Calculated properties

barium silver fluoride BaAg$_2$F$_8$ in I$\bar{4}$
functional: r2SCAN
phonon free energy F$_{ph}$(50 K): 45 meV per atom
phonon free energy F$_{ph}$(100 K): 41 meV per atom
phonon free energy F$_{ph}$(200 K): 23 meV per atom
phonon free energy F$_{ph}$(298 K): -5 meV per atom
phonon free energy F$_{ph}$(600 K): -129 meV per atom
phonon free energy F$_{ph}$(1000 K): -351 meV per atom